| compound | symmetry | case | method | remark | result | experiment |
|---|---|---|---|---|---|---|
| Mg2MnI6 | P-31m | sheet, 2 layers | r²SCAN+rVV10 | - | maximum spin magnetic moment on a single atom 4.632 μB | - |
| TiNb$_{6}$Ga | Amm2, #38 | Mn substitutional on Ti (MnTi), 1/4 substitution | HSE06 | - | N(E) within ~0.4 eV of E$_{F}$ 0.790 states/eV per atom | - |
| Ba2SrAg2 | P4/mbm | neutral Ba-on-Sr antisite, 30-atom cell, from the pure elements | BEEF-vdW | doubtful: it includes the strain energy of another functional's geometry | E$_{form}$ 0.1 eV | - |
| Sc$_{6}$RuGa$_{2}$ | P-62m, #189 | (10-10) slab, 6.6 Å slab | HSE12 | - | E$_{vac}$ − E$_{F}$ 3.4 eV | - |
| ZrRhAs | Pnma | (010) surface, 7.8 Å film | WC | doubtful: it includes the strain energy of another functional's geometry | surface energy 2.2 J m⁻² | - |
| NbMo$_{4}$Cr | P4/mmm, #123 | (110) slab, 8.8 Å slab | r2SCAN | - | E$_{vac}$ − E$_{F}$ 4.6 eV | - |
| Rh$_{2}$AgZn$_{3}$ | P4/mmm, #123 | neutral Ag antisite on the Zn site (AgZn) (next to 4 Ag, 4 Rh and 6 Zn), 24-atom cell, μ$_{i}$ = μ$_{i}$(pure element) | PBEsol | - | E$_{form}$ 1.1 eV | - |
| HfZr5N6 | P-6m2 | neutral Hf vacancy, 48-atom cell, from the pure elements | r²SCAN+SOC | doubtful: it includes the strain energy of another functional's geometry | E$_{form}$ 4.1 eV | - |
| MoMn$_{2}$Al | P4/mmm, #123 | (110) slab, 8.3 Å slab | PBEsol+DMFT | - | highest long-lived on-site d-electron moment in the paramagnetic (PM) phase 1.758 μB; maximum short-time (τ = 0) d-shell moment 2.591 μB; quasiparticle mass enhancement 2.768 | - |
| RhNiAl2 | P4/mmm | neutral Rh-on-Al antisite (site 1 of 2), 24-atom cell, from the pure elements | PBEsol | - | E$_{form}$ 1.8 eV | - |
| KCN | Pmmn | (001) surface, 21.1 Å film | HSE06 | - | electron affinity 1.1 eV | - |
| MnO | P-62m, #189 | - | HSE06 | - | maximum spin magnetic moment on a single atom 4.477 μB | MnO (Fm-3m): ordered moment = 4.79 μB (for Mn) |
| hexagonal Sb$_{2}$Te | - | Cd substitutional on Sb (CdSb) (site 3 of 3), 1/24 substitution | r²SCAN+rVV10 | - | ΔE$_{sub}$ 0.6 eV | - |
| GdVO4 | I41/a | - | PBEsol | - | maximum spin magnetic moment on a single atom 6.886 μB | - |
| HfZr$_{19}$Ga$_{12}$O$_{4}$ | Amm2, #38 | - | optPBE-vdW | - | N(E) within ~0.4 eV of E$_{F}$ 0.623 states/eV per atom | - |
| FeIrPt₆ | I4/mmm | - | HISS | - | net spin moment 0.7 μB per atom | - |